First-principles data

Mo3Ni in Pm-3n, neutral Mo vacancy, 32-atom cell; r2SCAN+SOC; density of electronic states g(E) within roughly 0.4 eV on either side of the Fermi level 1.035 states/eV per atom
V6CoPd in Pm-3; BLYP; density of electronic states g(E) within roughly 0.4 eV on either side of the Fermi level 1.282 states/eV per atom